Computed values

Rb4CdP2 (space group R-3m) was studied in SCAN+rVV10, where its orientationally averaged effective hole mass (harmonic average) equals 2.092 m0.
Within r²SCAN, Ag substituting for Pb (site 1 of 2) in Pb3S2Te (space group C2/c) (1 in 18) (remark: doubtful) is found to have an energy of substitution of 1.22 eV.
Within DD-r2SCANH, a neutral vacancy on the Sc sublattice in ScAl4N5 (space group I-4m2) (50-atom cell) is found to have a calculated gap between the highest occupied and lowest unoccupied levels of 1.766 eV, a total spin moment ms of the cell of 3 Bohr magnetons and a largest atomic spin magnetic moment of 0.568 Bohr magnetons.
The (10-10) surface of WCr2 (space group P63/mmc) (8.2 Å film) was studied in r2SCAN+rVV10, where its WF equals 4.63 eV.
Within r²SCAN, a neutral vacancy on the C sublattice in Fe3ZnC (space group Pm-3m) (35-atom cell, from the pure elements) is found to have an E_f of -0.71 eV.
Within PET-OMAD-S (machine-learned potential), Ca2PN3 (space group Cmce) is found to have a volume of 12.4 Å^3/atom.
A (0 1 0)-oriented surface of MgPb2S3 (space group Immm) (11.5 Å film) was studied in GGA-PBEsol, where its calculated smallest direct gap equals 1.355 eV.
Within GGA-PBEsol, As incorporated on the Al sublattice (next to 4 Al and 8 Ni) in Ni5Al3 (space group Cmmm) (1 in 12) is found to have an energy of substitution of 0.95 eV.